Q: What does r2SCAN+U+rVV10 give for TlZnCrCl6 in P312?
A: The band centre from the valence band top (filled shells, Cr 3d) is -2.27 eV, the electrons per atom (filled shells, Cl 3p) is 5.5 and the band centre from the valence band top (filled shells, Cl 3p) is -2.14 eV.

Task: estimate the r2SCAN+rVV10 result for Ca3GdSb3 in Cc.
Answer: band centre from the valence band top (filled shells, Sb 5p) -1.96 eV

Task: estimate the DFT-r2SCAN result for KAgB2Cl8 in R-3.
Answer: band centre from the valence band top (filled shells, Cl 3p) -2.42 eV

Task: estimate the r2SCAN+rVV10 result for Rb3Sr2US6 in C2/m.
Answer: band centre from the valence band top (filled shells, S 3p) -1.61 eV

Task: estimate the r2SCAN+rVV10 result for MgSb2Te4 in R-3m.
Answer: band centre from the valence band top (filled shells, Te 5p) -2.82 eV

Task: estimate the r2SCAN+rVV10 result for Cs2SiSeS2 in C2/m.
Answer: band centre from the valence band top (filled shells, S 3p) -2.08 eV

Task: estimate the r2SCAN+rVV10 result for UH4I5 in I4.
Answer: band centre from the valence band top (filled shells, I 5p) -1.51 eV

Task: estimate the r2SCAN+rVV10 result for Tl2H2Te in R-3m.
Answer: band centre from the valence band top (filled shells, Te 5s) -10.97 eV, electrons per atom (filled shells, Te 5p) 4.4 and band centre from the valence band top (filled shells, Te 5p) -2.29 eV

Q: What does DFT-r2SCAN give for La6NiGe2S14 in P3?
A: The band centre from the valence band top (filled shells, Ge 4s) is -10.16 eV, the electrons per atom (filled shells, Ge 4p) is 2.2, the electrons per atom (filled shells, S 3p) is 4.7 and the band centre from the valence band top (filled shells, S 3p) is -2.19 eV.

Task: estimate the r2SCAN+rVV10 result for GaCrTe3 in P21/m.
Answer: band centre from the valence band top (filled shells, Te 5s) -11.33 eV, electrons per atom (filled shells, Te 5p) 4.3 and band centre from the valence band top (filled shells, Te 5p) -2.79 eV

Task: estimate the r2SCAN+rVV10 result for Tl4HgBr6 in P4/mnc.
Answer: band centre from the valence band top (filled shells, Br 4p) -1.84 eV

Task: estimate the DFT-r2SCAN result for AgBi2InS5 in Cmc21.
Answer: band centre from the valence band top (filled shells, In 5s) -6.42 eV, electrons per atom (filled shells, In 5p) 1.5, electrons per atom (filled shells, S 3p) 4.7 and band centre from the valence band top (filled shells, S 3p) -2.77 eV

Q: What does r2SCAN+rVV10 give for Ba2Bi2S5 in C2/m?
A: The band centre from the valence band top (filled shells, S 3p) is -2.02 eV.

Task: estimate the r2SCAN+rVV10 result for Ba2SnSbAs in P21/m.
Answer: band centre from the valence band top (filled shells, Sb 5s) -9.08 eV, electrons per atom (filled shells, Sb 5p) 4.1, band centre from the valence band top (filled shells, Sb 5p) -2.12 eV, electrons per atom (filled shells, As 4s) 1.8, band centre from the valence band top (filled shells, As 4s) -10.00 eV and electrons per atom (filled shells, As 4p) 4.6

Task: estimate the r2SCAN+rVV10 result for KCaSnCl5 in C2/c.
Answer: band centre from the valence band top (filled shells, Cl 3p) -2.44 eV

Q: What does DFT-r2SCAN give for Tl2Cu2S3 in Pnma?
A: The band centre from the valence band top (filled shells, S 3p) is -3.69 eV.

Task: estimate the DFT-r2SCAN result for Na3GaCr2Se6 in C2/m.
Answer: band centre from the valence band top (filled shells, Se 4p) -2.34 eV

Task: estimate the DFT-r2SCAN result for TlNi2S3 in P-3m1.
Answer: band centre from the valence band top (filled shells, S 3p) -3.65 eV

Q: What does r2SCAN+U+rVV10 give for TlMgMnCl6 in P-3?
A: The band centre from the valence band top (filled shells, Cl 3p) is -2.34 eV.

Q: What does r2SCAN+rVV10 give for Cs2BaU2Se7 in I4/mmm?
A: The band centre from the valence band top (filled shells, U 5f) is -1.02 eV, the electrons per atom (filled shells, Se 4p) is 4.6 and the band centre from the valence band top (filled shells, Se 4p) is -1.87 eV.

Task: estimate the r2SCAN+rVV10 result for K2MnNp2Se6 in C2/m.
Answer: band centre from the valence band top (filled shells, Np 5f) -0.94 eV, electrons per atom (filled shells, Se 4p) 4.7 and band centre from the valence band top (filled shells, Se 4p) -2.00 eV

Task: estimate the r2SCAN+rVV10 result for Zn2SiTe4 in P-42m.
Answer: band centre from the valence band top (filled shells, Te 5p) -2.60 eV

Q: What does r2SCAN+rVV10 give for CsIn4Cl5 in C2/m?
A: The band centre from the valence band top (filled shells, Cl 3p) is -3.13 eV.

Task: estimate the r2SCAN+rVV10 result for RbBaTaS4 in P21/m.
Answer: band centre from the valence band top (filled shells, S 3p) -1.51 eV

Q: What does r2SCAN+rVV10 give for Li2TlI2Br in P-4m2?
A: The band centre from the valence band top (filled shells, Br 4p) is -2.32 eV.

Q: What does DFT-r2SCAN give for AgGa5S8 in P-42m?
A: The band centre from the valence band top (filled shells, S 3p) is -3.29 eV.

Task: estimate the r2SCAN+rVV10 result for Ba2GaTiSe5 in Cmc21.
Answer: band centre from the valence band top (filled shells, Ti 3d) -2.01 eV, electrons per atom (filled shells, Se 4p) 4.9 and band centre from the valence band top (filled shells, Se 4p) -2.90 eV

Task: estimate the r2SCAN+rVV10 result for Pb3Sn2GeTe6 in C2/m.
Answer: band centre from the valence band top (filled shells, Te 5p) -2.73 eV

Q: What does r2SCAN+U+rVV10 give for KTlCoI4 in P21/m?
A: The band centre from the valence band top (filled shells, Co 3d) is -3.52 eV, the electrons per atom (filled shells, I 5p) is 5.5 and the band centre from the valence band top (filled shells, I 5p) is -1.22 eV.

Task: estimate the r2SCAN+rVV10 result for RbLa2CuS4 in Cmcm.
Answer: band centre from the valence band top (filled shells, Cu 3d) -1.50 eV, electrons per atom (filled shells, S 3p) 4.8 and band centre from the valence band top (filled shells, S 3p) -2.47 eV

Task: estimate the r2SCAN+rVV10 result for LaAuTe2 in P-421m.
Answer: band centre from the valence band top (filled shells, Te 5s) -10.71 eV, electrons per atom (filled shells, Te 5p) 4.5 and band centre from the valence band top (filled shells, Te 5p) -2.29 eV

Q: What does r2SCAN+rVV10 give for BaAg2GeTeS3 in P1?
A: The band centre from the valence band top (filled shells, S 3p) is -3.63 eV.